Within transition-state theory on rev-vdW-DF2//r²SCAN+rVV10, Mo(CO)6 adsorbed on a full inhibitor layer of 1,3-dimethylimidazol-2-ylidene (bound by IMe + H* → C5H9N2*; 0.7 per nm²) on amorphous SiO2 with 4.1 OH per nm² (1.45 nm² cell, gas at 10 Pa) (remark: not checked against measurements; one patch of a glass that a learned potential made; the slab has a lower form; with estimated vibrations) is found to have a log10 θeq of the intact molecule at 250 °C, neglecting reactions of -8.3.